Computed values

InSe(0001) (P6₃/mmc) with a NaBr(100) overlayer by r2SCAN+rVV10 → work of interfacial separation 0.181 J/m², shortest nearest-neighbor distance across the interface 3.44 Å, interface dipole Δ 0.0618 eV